reaction Rh(MeCp)(chd)* → Rh(cyclo[C(CH2)CHCHCHCH])(chd)* + H* on Rh(211) precovered with 7.9 O per nm², 1.78 nm² cell, chd: 1,3-cyclohexadiene by optB88-vdW//rev-vdW-DF2 (remark: the same calculation in rev-vdW-DF2 missed its lab check on clean surfaces' barriers; the layer rearranges into a higher form than its reference, and a lower one may exist; it binds differently on the clean surface) => change in transition-state energy from the clean surface, with both energies relative to the gas 1.80 eV
CH$_{3}$CH(CH$_{3}$)OH(a) → CH$_{3}$C(CH$_{3}$)OH(a) + H(a) on Ru(0001) precovered with 1.3 1,5-COD/nm², 1.59 nm² cell, cod: 1,5-cyclooctadiene by RPBE//rev-vdW-DF2 (remark: the clean surface's cell may differ in width) => change in transition-state energy from the clean surface, with both energies relative to the gas 0.19 eV
the reaction N2O* → N2* + O* on Ir(111) precovered with 1.9 hfac per nm², 1.61 nm² cell, hfac: hexafluoroacetylacetonate by RPBE//rev-vdW-DF2 (remark: the clean surface's cell may differ in width; the top lies below the separated reactants or products) => change in transition-state energy from the clean surface, with both energies relative to the gas 0.33 eV
AlH$_{3}$(N(CH$_{3}$)$_{3}$)* dissociation to AlH$_{3}$* and N(CH$_{3}$)$_{3}$* on a molybdenum (110) surface precovered with 10.7 O nm⁻², 1.12 nm² cell by optB88-vdW//rev-vdW-DF2 (remark: the same calculation in rev-vdW-DF2 missed its lab check on clean surfaces' barriers; the layer has a lower arrangement that the search missed; the layer rearranges into a higher form than its reference, and a lower one may exist; the clean surface was searched harder than the layer; only an estimate, as no saddle converged; further bonds break past the saddle) => change in transition-state energy from the clean surface, with both energies relative to the gas 0.68 eV